Formula	Space group	Theory	Result
monoclinic Y2AgP2O	C2/m, No. 12	r2SCAN shifted to the HSE06 gap	zero-frequency electronic refractive index 3.76; ion-clamped dielectric constant 14.2; real refractive index (589 nm) 3.81; double refraction at long wavelengths 0.560; 589 nm birefringence 0.721; direct absorption onset at α = 1 μm⁻¹ 0.43 eV
Ca5Sn3S11	P-1	r2SCAN+rVV10	computed smallest direct band-gap energy Eg,dir 2.42 eV; computed band gap including spin-orbit coupling 2.42 eV